Computed values

GGA-PBEsol run on CoCu₂ [P6̄m2], (112̄0) facet, 4.9 Å thick film finished: work function Φ = 4.5 eV
r2SCAN meta-GGA run on PdAg₄Zn₅ [P4/mmm], (101) facet, 9.1 Å thick film finished: work function Φ = 4.1 eV
GGA-PBEsol run on Sc2Fe3Cu [P63/mmc], (10-10) surface, 4.2 Å film finished: work function Φ = 3.3 eV
HSE06 hybrid DFT run on SrAg₂Al₂ [I4/mmm], (100) facet, 6.5 Å thick film finished: work function Φ = 3.3 eV
rev-vdW-DF2 run on NbW2S4Te2 [Cm], sheet, 2 layers finished: work function Φ = 5.4 eV
HSE03 run on MgCu3Zn2 [P63/mmc], (10-10) surface, 10.8 Å film finished: work function Φ = 4.1 eV
optPBE-vdW run on Ta₅Ru₆Pt [Immm], (001) facet, 19.0 Å thick film finished: work function Φ = 4.8 eV
r2SCAN meta-GGA run on W₂Mo₃S₂Se₈, point defect Ta(W) (next to 6 Se) in a sheet, 25% Ta substitution finished: work function Φ = 5.5 eV
GGA-PBEsol run on Fe5Co [P-3m1], (11-20) surface, 7.9 Å film finished: work function Φ = 5.0 eV
MS-B86bl run on LaYNi₂Ge₄ [Amm2], (110) facet, 7.4 Å thick film finished: work function Φ = 3.6 eV
GGA-PBEsol run on Zr₂Rh₂In [P4/mbm], (100) facet, 11.2 Å thick film finished: work function Φ = 3.7 eV
HSE06 hybrid DFT run on Sc₆Ga₂N [Fm3̄m], (111) facet, 10.0 Å thick film finished: work function Φ = 3.9 eV
r²SCAN+SOC run on Mg₂ZrIr₃ [Cmmm], (010) facet, 20.1 Å thick film finished: work function Φ = 4.5 eV
HSE06 hybrid DFT run on Ba₂PtGa [R3m], (112̄0) facet, 4.5 Å thick film finished: work function Φ = 2.4 eV
r2SCAN meta-GGA run on Y₄Ir₂Pd [R3̄m], (101̄1) facet, 4.1 Å thick film finished: work function Φ = 2.3 eV
optB86b-vdW run on Pd₅Au₂Zn₂ [C2/m], (001) facet, 11.3 Å thick film finished: work function Φ = 5.3 eV
optB86b-vdW run on NiAl₄ [I4/mmm], (110) facet, 5.9 Å thick film finished: work function Φ = 4.6 eV
r²SCAN+SOC run on CaMg2Y3 [P4/mmm], (110) surface, 10.6 Å film finished: work function Φ = 3.3 eV
HSE06 hybrid DFT run on Ca₂Pd₆Sb [C2/m], (110) facet, 9.7 Å thick film finished: work function Φ = 3.2 eV
r2SCAN meta-GGA run on BaZn₂Al₅ [Immm], (100) facet, 8.5 Å thick film finished: work function Φ = 3.7 eV
HSE06 hybrid DFT run on Sn₄SbP₂ [R3̄m], (101̄1) facet, 10.5 Å thick film finished: work function Φ = 4.6 eV
r²SCAN+SOC run on SrPdRuGe₂ [I4̄m2], (100) facet, 4.2 Å thick film finished: work function Φ = 3.9 eV
optB88-vdW run on Ca5Ag4Zn [P4/mmm], (110) surface, 10.3 Å film finished: work function Φ = 3.0 eV
HSE06 hybrid DFT run on Au₆Cu₅ [Immm], (001) facet, 17.8 Å thick film finished: work function Φ = 4.8 eV